First-principles data

r2SCAN+rVV10//rev-vdW-DF2 run on the reaction TiBr* + H* → Ti* + HBr* on Al-terminated Al3Ti(110) (remark: this method puts whole depositions too far uphill; the program warned about an electronic state) finished: Δ_rE for separately adsorbed species = 2.49 eV